First-principles data

compound	space group	method	result
Pd$_7$Ge$_2$Te	I4/mmm, no. 139	r²SCAN	400–700 nm absorption cross section per volume of a sphere in water in the small-particle limit 19 μm²/μm³; 700–1350 nm absorption cross section per volume of a sphere in water in the small-particle limit 6.0 μm²/μm³
Ni$_5$RuZn$_4$	P4/mmm, no. 123	r²SCAN	EFG V$_{zz}$ (Ru) -1.10 ×10²¹ V/m²; asymmetry parameter of the electric field gradient at Ru 0.00; abs(C$_Q$) for Ru 12.2 MHz; position of the highest-frequency peak in the ruthenium NQR spectrum 3.67 MHz